Computed values

According to DFT-PBEsol, AsCuPdS (space group P4/nmm) has a bulk modulus B of 79 GPa.